Computed values

Mg2Sn2SeTe3 in P3m1 | r²SCAN+rVV10 | formation energy -0.50 eV/atom
InAuPd2 in P4_2/mmc | GGA-PBEsol | formation energy -0.38 eV/atom
CsIBr6 in C2/m | r²SCAN | formation energy -0.71 eV/atom
TiPtNiZn in I-4m2 | WC | formation energy -0.65 eV/atom
CaCu6Ga2 in P4/mmm | HSE | formation energy -0.14 eV/atom
Ni4La2GeSb3 in P-4m2 | LDA (remark: doubtful: it includes the strain energy of another functional's geometry) | formation energy -0.73 eV/atom
Mg2Sr3As4 in C2/m | LDA (remark: doubtful: it includes the strain energy of another functional's geometry) | formation energy -1.06 eV/atom
Pt3Ir in P4/nmm | GGA-PBEsol | formation energy 0.01 eV/atom